Computed values

PdSn2 (Fm-3m) | MS2 | calculated energy band gap: 0.00 eV; vs lab value: PdSn2 (phase not stated): band gap 0 eV (a metal, no gap)
MgWSe₄ (P2/c, No. 13) | DFT-LDA | ΔHf: -0.43 eV per atom
Ag7Pt (Fm-3m) | r²SCAN | ρ_calc: 11.67 g/cm3 | average nearest-neighbor distance: 2.880 Å | length of lattice vector a: 8.147 Å | Ag-site bond length averaged over the 12 nearest neighbours: 2.880 Å
RbYS₂ (P6₃/mmc, No. 194), (101̄0) in-plane biaxial strain of +2.25% | DFT-LDA | strain-induced change in total energy: 7.466 meV/atom | average in-plane stress (σxx + σyy)/2 (tensile > 0): 2.127 GPa
full-Heusler MnCo₂Al | HISS (remark: doubtful; without LO-TO splitting) | top zone-centre optical mode: 286 cm-1
BeZnTe2 (P3m1) | r²SCAN | Tr(κL)/3 at room temperature: 20.51 W/m·K | lattice thermal conductivity perpendicular to the c axis at room temperature: 22.16 W/m·K | c-axis lattice thermal conductivity at room temperature: 17.21 W/m·K | direction-averaged lattice contribution to the thermal conductivity at room temperature with every element isotopically pure: 22.33 W/m·K
RbCdYBr₅Cl (P1, No. 1), +2% axial strain along [001] at fixed cross-section | r²SCAN | strain-induced change in total energy: 0.493 meV/atom | axial stress under uniaxial loading (tensile positive): 0.213 GPa
CaZnO₂ (Cmcm, No. 63) | rev-vdW-DF2 (remark: doubtful: it includes the strain energy of another functional's geometry) | ΔHf: -2.33 eV per atom
TiPtCuAl (F-43m) | GGA-PBEsol | elastic constant C44: 98.83 GPa | direction-averaged Drude plasma frequency: 1.916 eV | orientation-averaged ρλ product: 31.73 10⁻¹⁶ Ω m² | polycrystalline Poisson's ratio ν (Hill average): 0.386
thortveitite-type Sc₂Ge₂O₇ | GGA-PBEsol | softest optical mode frequency at q = 0 (negative if unstable): -57.93 cm-1
Ba3PtAu2As3 (R32) | GGA-PBEsol | ΔHf: -0.96 eV per atom
Cs₂MoOBr₅ (I4mm, No. 107), (001) in-plane biaxial strain of -1.5% | N12-SX | max. atomic spin moment ms: 0.861 Bohr magnetons